Computed values

Within r2SCAN ΔSCF on r2SCAN+rVV10 geometries, a surface N atom (bonded to H and Si, and to Sb of the adsorbate; accepting an H bond from N, donating an H bond to N; level with the adsorbate-free surface's top heavy atom) beside the adsorbed product of the step N-H* + SbCl3 → N-SbCl2* + HCl on β-Si₃N₄(0001) termination carrying 6.0 NH₂ + 6.0 NH per nm² (adsorbed at a surface density of 0.67 × 10¹⁴ per cm²) (remark: its lab check passed, but had no case like this; the product may have lower forms; less sure, as electrons probably drifted into a level that the hole pulls down) is found to have a core-level N 1s binding energy (from the vacuum level of the adsorbate-free surface, calibrated to one measured line) of 401.55 eV, a core-level N 1s binding-energy shift (relative to the substrate's own line) of 1.13 eV and a final-state (screening) part of the N 1s shift (relative to the substrate's own line) of -0.01 eV. The C–Si complex (C_{O}–Si_{Hf}) in ferroelectric orthorhombic HfO₂ (charge -1, spin 1/2, on the O site with 4 Hf at a mean 2.18 Å, about C1 symmetry, nucleus: Hf with 6 O at 2.04 to 2.25 Å and 1 C at 2.32 Å, 2.32 Å from the atom with the most spin) was studied in HSE06 (remark: this charge is never the stable one; the electron may be partly the host's own; the isotropic part lacks core polarization), where its isotropic ¹⁷⁷Hf hyperfine coupling a equals 38.2 MHz and its axial ¹⁷⁷Hf hyperfine coupling b (A∥ = a + 2b) equals 5.64 MHz.